Simulation summary

With PET-MAD-S 1.6 (machine-learned potential), we obtain for Pt7Pd (space group Fm-3m) a volume of 15.3 Å³ per atom.